Calculated properties

m-ZrO2, Cl-F pair (Cl_O–F_O), charge state -1, total spin 1/2, O sites with CN = 3 (avg. O–Zr 2.09 Å) and CN = 3 (avg. 2.09 Å), point group ≈ C1 by PBEsol on HSE06 geometries (remark: this charge is never the stable one) -> total net spin on chlorine atoms 0.01 electrons, total net spin on fluorine atoms 0.00 electrons, total net spin on oxygen atoms 0.30 electrons, total net spin on zirconium atoms 0.68 electrons